Calculated properties

rev-vdW-DF2 run on SO₂ (space group Aea2, orthorhombic) finished: net moment = 0.0 μB per atom